Formula	Space group	System	Theory	Remark	Calculated band gap [eV]
HfCs4O4	C2/m, no. 12	-	hybrid DFT (HSE06)	-	1.97
Co3Ba2P3	Immm, no. 71	-	PBEsol+DMFT	-	0.00
α′-InAg3	Pm-3m, no. 221	uniaxially strained by -1.2% along [110]	DFT (r2SCAN)	-	0.00
InCuGe2O6	R3, no. 146	keeping the CuInSi2O6 lattice	DFT (r2SCAN)	-	0.16
NiMgGe2	Cmcm, no. 63	-	hybrid DFT (HSE06)	-	0.00
Hg2CdZn2Se2Te3	P1, no. 1	P1 ordering, 59% unlike pairs	r2SCAN0	-	1.75
ZnCoSr2O2S2	P3m1, no. 156	-	DFT (PBEsol)	doubtful: the gap is so narrow that the bands may be crossed or inverted	0.08
GeCl3F3Si	C2/m, no. 12	under an applied pressure of 4 GPa	LC-ωPBE	-	11.92
Sr2CdPBi	P4/mmm	-	AM05	-	0.00
GaB3N2P2	-	2D sheet	GFN1-xTB (tight binding)	-	1.43
FeCoMnNi	P2/m	-	DFT (LDA)	not the ground state	0.00
AuCuV10	C2/m, no. 12	applied [010]–[100] shear of +4.5%	WC	-	0.00